First-principles data

Task: estimate the vdW-DF3-opt1 result for YScIn2N4(100) surface (I-4m2, no. 119) (4.7 Å film).
Answer: theoretical smallest direct gap 0.915 eV